[PBEsol] zirconium(IV) sulfide (ZrS2), vanadium on the zirconium site in a sheet, 11.1% V substitution: work function = 5.91 eV
[PBEsol] monoclinic NbMoAl6(010) (C2/m, #12), thickness t = 9.7 Å: surface energy = 1.95 J/m²
[HSE12] hexagonal Zr2S (P63/mmc, #194), neutral v_{Zr}, 24 atoms per supercell: density of states within about 0.4 eV of the Fermi level = 0.303 states/eV per atom
[r²SCAN] tetragonal FePt4Ni3 (I4/mmm, #139): lattice constant a = 3.840 Å, lattice constant c = 14.44 Å, density = 15.79 g/cm³, mean distance to the nearest neighbour = 2.625 Å, shortest distance between two atoms = 2.622 Å
[PBEsol] orthorhombic CoAg2Cu2 (Fmmm, #69): net magnetic moment = 0.31 μB per atom
[PBEsol] orthorhombic IrCu2Al4 (Cmmm, #65), neutral v_{Ir}, 28-atom simulation cell, with respect to the elemental phases (remark: doubtful): formation energy = 3.15 eV
[vdW-DF3-opt2] tetragonal Zr8Cu(001) (I4/mmm, #139), thickness t = 8.4 Å: work function = 3.85 eV
[SevenNet-0 (machine-learned potential)] monoclinic HfZrTiTe4Se2 (Cm, #8) (remark: doubtful: it includes the strain energy of another functional's geometry): energy of mixing from HfZrTiTe6 and HfZrTiSe6 in the Cm structure = -7.715 meV/atom
[r²SCAN] cubic NbMnFeAl (F-43m, #216): calculated band gap = 0.00 eV
[HSE06] Cr2TaNbC4 (R-3m): calculated band gap = 0.00 eV
[vdW-DF] monoclinic InSbSTe2 (Pm, #6), two-dimensional crystal, 2-layer (remark: doubtful): ionization potential = 5.34 eV
[BLYP] tetragonal Fe5Co4Ni (P4/m, #83): calculated band gap = 0.00 eV
[PBEsol] InAl4P4As (R3m): volume = 21.9 Å³ per atom
[LDA] trigonal ZrMo3S6Te2 (P3m1, #156): density of states within about 0.4 eV of the Fermi level = 0.215 states/eV per atom
[PBEsol] RuCu5 (C2/m) (remark: without LO-TO splitting): highest zone-center phonon frequency = 267 cm⁻¹
[HSE06] monoclinic ordered Hg0.5Zn0.5S(010) (Cm, #8), thickness t = 5.9 Å: calculated smallest direct gap = 2.432 eV